Computed values

| Compound | Symmetry | Case | Method | Result |
|---|---|---|---|---|
| C | Fd-3m | Rh on C's site, charge 0, spin 1/2, about C3v symmetry, nucleus: C with 4 C at 1.49 to 1.56 Å and 1 Rh at 2.49 Å, 1.49 Å from the atom with the most spin, mean of 3 alike | PBEsol on HSE06 geometries | ¹³C Fermi contact term a -10.2 MHz; anisotropic ¹³C HFC A_aniso (A∥ = A_iso + 2A_aniso) 0.57 MHz; Voronoi spin population of the atom 0.008 electrons |
| 4H-silicon carbide | - | C_Si–C_i center, 4H polytype, charge -1, spin 1/2, on the quasi-cubic site of Si, about Cs symmetry, nucleus: C with 4 Si at 1.86 to 1.89 Å, 4.29 Å from the atom with the most spin, mean of 2 alike | hybrid DFT (HSE06) | ¹³C Fermi contact term a 10.5 MHz; anisotropic ¹³C HFC A_aniso (A∥ = A_iso + 2A_aniso) 1.05 MHz; Voronoi spin population of the atom 0.010 electrons; s contribution to the site's PAW-sphere spin magnetisation 0.002 electrons; p-orbital spin population in the atom's PAW sphere 0.004 electrons |